Computed values

compound  symmetry  functional  result
orthorhombic Y₄C₅  Pbam, #55  PBEsol  theoretical density 4.92 g/cm3; decomposition energy (negative if stable) -9 meV atom⁻¹; electronic DOS g(EF) 0.36 per eV per atom
La5TcSn2  Ibam  r2SCAN+rVV10  theoretical density 6.87 g/cm3; decomposition energy (negative if stable) 50 meV atom⁻¹; energy of cohesion 4.91 eV per atom; electronic DOS g(EF) 0.55 per eV per atom
monoclinic RhAlSi  P2₁/m, #11  r2SCAN  theoretical density 5.65 g/cm3; decomposition energy (negative if stable) 182 meV atom⁻¹; electronic DOS g(EF) 0.41 per eV per atom
tetragonal FePd₄  I4/m, #87  r2SCAN  theoretical density 11.01 g/cm3; decomposition energy (negative if stable) 26 meV atom⁻¹; energy of cohesion 4.34 eV per atom; electronic DOS g(EF) 0.82 per eV per atom